DFT results

Within r²SCAN, Ga for Si in plane 5 (site 2, with 4 Si as neighbours) at a contact of amorphous Ti0.50Si0.50 on Si, sample 1 is found to have a ΔV on dopant incorporation of -0.0319 Å3, an E_res after dopant removal of 0.00036 eV and an unrecovered volume change after removing the dopant (magnitude) of 0.074 Å3. Within r²SCAN (CP2K, relaxed, arrangements: 3), S migration along Si⁴⁺–O–Al (Al substituting for Si⁴⁺) in amorphous SiO₂ under -2.1% strain in charge state -1 (model B, across site 2, Si–O–Si angle 117°) is found to have a ΔE of the hop of -0.150 eV. a Σ5(310) grain boundary in Ir with Cl for its roomy atom was studied in r²SCAN (VASP, on a learned potential's structure, cutoff ev: 450, mesh ang: 32), where its grain boundary segregation energy per defect equals -2.67 eV. oxygen on Cu(111) at +2.7% strain was studied in RPA (GPAW), where its O adsorption energy at 1/4 ML coverage equals -1.61 eV and its incremental adsorption energy of O from 1/4 to 1/2 ML coverage equals -0.22 eV. Within r²SCAN (our DFT code, on a learned potential's structure, coarse mesh), Mo Σ11(332) GB + O_Mo (loose site) + S_Mo (tight site) is found to have a grain boundary segregation energy per defect of -1.60 eV. the silicon jump along the CH₂-Si⁴⁺-O linkage in model A of the interface between (001) silicon and SiO₂ (CH₂ in place of one oxygen atom, around site 19, Si-O-Si bond angles of 144° and 155°) was studied in HSE06, where its formation energy referenced to the atom in crystalline Si equals 3.37 eV and its ΔE of the hop equals 0.760 eV. Within CCSD(T) at the basis limit, the reaction in which F₂(H₃SiO)Si–OCHF₂ eliminates HCOF is found to have an activation energy E_a of 1.327 eV. Within r²SCAN (our DFT code, on VASP's structure), B_Si at the a-Ti₀.₃₃(Si,Ge)0.67/Si₀.₅Ge₀.₅ contact (sample 2, plane 1, site 1, neighbours: 2 Ge, 2 Si) is found to have an energy change on segregation from the bulk of 0.19 eV and a change in n-type Schottky barrier height of 0.226 eV.